DFT results

With r2SCAN+U, we obtain for Ti5O6 (Cm) an enthalpy of formation of -2.82 eV/atom.

With DFT-r2SCAN, we obtain for the (001) facet of ordered inverse spinel Mg2MnO4 (on: anion) a ΔE_H* (anion site) of -1.57 eV.